Computed values

DFT (PBEsol) predicts that the (001) surface plane of Mg₂ZnO₃ (C2/m, No. 12) (film 17.0 angstroms in thickness) has a calculated E_gap of 1.99 eV. r2SCAN+rVV10 gives Se₃S₅ (I4/mmm, No. 139) (remark: doubtful: it includes the strain energy of another functional's geometry) a mixing enthalpy (reference states: S and Se, both in space group Cmmm) of 8.508 meV atom⁻¹. DFT (r2SCAN) gives the (11-20) surface plane of Si₂CGe (R3m, No. 160) (film 6.8 angstroms in thickness) (remark: doubtful: it includes the strain energy of another functional's geometry) a specific surface energy of 0.74 J/m². DFT (PBEsol) predicts that SrMg3Se4 (Pm-3m) has an atomic volume of 23.2 Å³ per atom. r2SCAN+SOC gives TiTaAlC (P-3m1, No. 164) a N(E) within ~0.4 eV of E_F of 0.299 states/eV per atom. DFT (PBE) gives MnCoAlSi (F-43m) (remark: doubtful) a N(E) within ~0.4 eV of E_F of 0.695 states/eV per atom. PET-OMat-S (machine-learned potential) predicts that a neutral As-on-Ga antisite (site 5 of 7) in Ga7PAs4Sb2 (Cm) (42-atom cell, from the pure elements) has a formation enthalpy of 1.73 eV. DFT (PBEsol) predicts that the (100) surface plane of Ga₂SeS (Pmn2₁, No. 31) (film 7.5 angstroms in thickness) has an avg. NN distance r_NN of 2.348 Å, a slab thickness between the outermost nuclei of 6.370 Å and a smallest interatomic separation of 2.230 Å. hybrid DFT (HSE06) predicts that the (010) surface of Mg3ZnO4 (C2/m) (6.0 Å film) has an IP of 5.81 eV. PBE+D3(BJ) gives a two-dimensional (2D) nanosheet of FeNbSe₄ (Cm, No. 8) (3 layers thick) (remark: doubtful) a D(E_F) of 0.305 states/eV per atom. hybrid DFT (HSE06) gives a two-dimensional (2D) nanosheet of In₅GaS₆ (remark: doubtful) an IP of 6.88 eV. r2SCAN+SOC gives the (001) surface plane of ThPd (Pnma, No. 62) (film 11.6 angstroms in thickness) a N(E) within ~0.2 eV of E_F of 1.007 states/eV per atom. DFT-LDA predicts that a two-dimensional (2D) nanosheet of SnPtS₄ (P2/m, No. 10) (2 layers thick) has a conduction band minimum below the vacuum level of 5.15 eV. PBE+D3(BJ) gives a sheet of Hf2SSe3 (C2/m) (3 layers) an IP of 5.56 eV. DFT (r2SCAN) gives a nitrogen dopant on a hydrogen site in δ-titanium hydride (Fm-3m, No. 225) (sublattice concentration 1/16) a substitution energy of -1.18 eV. DFT (PBEsol) predicts that In₂Al₄AsP₅ (P3m1, No. 156) has a heat of formation of -0.41 eV per atom.